Calculated properties

We ran RPBE on a vacancy of Fe in bcc Fe in Im-3m (in the lowest form on its migration path) (remark: this method missed its lab check) and found that its elastic dipole P, with P$_{ij}$ = P δ$_{ij}$ (positive for expansion of the host) is -1.7 eV. We ran LAK on r²SCAN geometries on an O atom (bonded to 3 In and 1 Zn at 2.08 to 2.26 Å) in amorphous In-Zn oxide (In:Zn = 5:1) (defect-free, quenched sample 2) (remark: such values missed their lab check; a learned potential made the glass; the sign means little, as η is near 1) and found that its ¹⁷O C_Q is 1.98 MHz. We ran LAK on r²SCAN geometries on a Zn atom (bonded to 3 O; 3.20 Å from the defect) at interstitial H (charge -1; as H on metal; nearest metals In at 1.8 Å, Zn at 2.0 Å, Zn at 2.5 Å, Ga at 3.2 Å and Zn at 3.2 Å) in a-InGaZnO$_{4}$ cooled at a rate of 270 × 10¹² K/s (remark: such values missed their lab check; a learned potential made the glass; usually not the lowest form at this charge; includes a lasting rearrangement of the glass) and found that its nuclear quadrupole coupling constant C_Q of ⁶⁷Zn is 47.4 MHz. When neutral Si–N hydrolysis of Si(NHSiH$_{3}$)$_{3}$-NH$_{2}$ (Si3N4 cluster model) in water (pure water, 3 explicit water molecules added, via the associative pathway) is calculated with DLPNO-CCSD(T)/CBS//B3LYP-D4 plus ωB97M-V/SMD solvation (remark: this method missed its lab check; the change with temperature is unreliable; ωB97M-V's Si-N barriers are far below those from measured etch rates), the log10 of the pseudo-first-order Eyring rate constant per bond in s⁻¹ at 80 °C in pure water is -3.0 and the log10 of the pseudo-first-order Eyring rate constant per bond in s⁻¹ at 160 °C in pure water is -1.8.